Calculated properties

Q: What does r²SCAN give for the (10-10) hexagonal Al₃Pd₂Ca surface (P6/mmm) (terminated by a half layer of Al over Pd)?
A: The vertical relaxation of surface aluminum (negative towards the centre of the slab) is -0.13 Å.

Task: estimate the r2SCAN+rVV10 result for the (100) monoclinic MnAsS₄ surface (C2/m) (terminated by 2 S over MnAs).
Answer: vertical relaxation of surface sulfur (negative towards the centre of the slab) 0.00 Å

Task: estimate the r2SCAN+rVV10 result for the (100) monoclinic SnGeS₃ surface (P2₁/c) (terminated by S over Ge).
Answer: vertical relaxation of surface sulfur (negative towards the centre of the slab) 0.10 Å

Task: estimate the r²SCAN result for the (010) orthorhombic Sc₅SbS₄ surface (Immm) (terminated by Sc₅SbS₄ over Sc₅SbS₄).
Answer: vertical relaxation of surface antimony (negative towards the centre of the slab) 0.38 Å

Q: What does r²SCAN give for the (103) surface of SrMn2As2 (I4/mmm) (ending in Mn over As)?
A: The vertical relaxation of surface manganese (negative towards the centre of the slab) is -0.10 Å.

Task: estimate the r2SCAN+rVV10 result for the (100) surface of Ba4In2Te2S5 (P4/mbm) (ending in Ba (out of BaS2) over Te, 2 S (out of BaS2) and Ba2In2S).
Answer: vertical relaxation of surface barium (negative towards the centre of the slab) -0.32 Å

Q: What does r²SCAN give for the (101) tetragonal Ca₂Al(SO₄)₂ClF₂·4H₂O surface (I4/m) (terminated by a half layer of Cl over H)?
A: The vertical relaxation of surface chlorine (negative towards the centre of the slab) is -0.10 Å.

Task: estimate the r2SCAN+rVV10 result for the (111) cubic AlPr₃N surface (Pm-3m) (terminated by a half layer of N over Pr₃Al).
Answer: vertical relaxation of surface nitrogen (negative towards the centre of the slab) -0.48 Å

Task: estimate the r²SCAN result for the (001) surface of Sr2PtSn2 (C2/m) (ending in SrSn over Sr).
Answer: vertical relaxation of surface tin (negative towards the centre of the slab) -0.06 Å and vertical relaxation of surface strontium (negative towards the centre of the slab) 0.11 Å

Q: What does r²SCAN give for the (100) orthorhombic Ge₃O₄ surface (Pbam) (terminated by GeO over O)?
A: The vertical relaxation of surface oxygen (negative towards the centre of the slab) is -0.02 Å and the vertical relaxation of surface germanium (negative towards the centre of the slab) is -0.52 Å.

Task: estimate the r2SCAN+U result for the (01-1) triclinic V₄MgO₁₀ surface (P-1) (terminated by O (out of VO) over V (out of VO) and O).
Answer: vertical relaxation of surface oxygen (negative towards the centre of the slab) -0.03 Å

Task: estimate the r²SCAN result for the (100) surface of KNaGeO3 (Pna21) (ending in Na (out of KNaGeO) over O, KGeO (out of KNaGeO), O, O and KNaGeO).
Answer: vertical relaxation of surface sodium (negative towards the centre of the slab) 0.12 Å